Computed values

Task: estimate the linear response in r²SCAN result for MgN₂ (space group No. 166) (spin-orbit: if heavy).
Answer: electron-phonon coupling constant 0.55

Q: What does linear response in r²SCAN give for Al₂B₃ (space group No. 166) (spin-orbit: if heavy)?
A: The electron-phonon coupling constant is 0.55.

Task: estimate the linear response in r²SCAN result for Ti₃MoC₃ (space group No. 63).
Answer: electron-phonon coupling constant 0.36

Q: What does linear response in r²SCAN give for Hf2NbC3 (space group P-3m1)?
A: The electron-phonon coupling constant is 0.54.

Task: estimate the linear response in r²SCAN result for Ti₈C₂N (space group No. 12).
Answer: electron-phonon coupling constant 0.39

Q: What does linear response in r²SCAN give for Zr2InN (space group P63/mmc)?
A: The electron-phonon coupling constant is 0.42.

Q: What does linear response in r²SCAN give for Sc₂N (space group No. 166)?
A: The electron-phonon coupling constant is 0.38.

Task: estimate the linear response in r²SCAN result for V₅ReSi₂ (space group No. 115).
Answer: electron-phonon coupling constant 0.31

Q: What does linear response in r²SCAN give for TiNb₂ (space group No. 164) (spin-orbit: if heavy)?
A: The electron-phonon coupling constant is 1.40.

Task: estimate the linear response in r²SCAN result for Mo₃Tc₂Si₃ (space group No. 72) (spin-orbit: if heavy).
Answer: electron-phonon coupling constant 1.00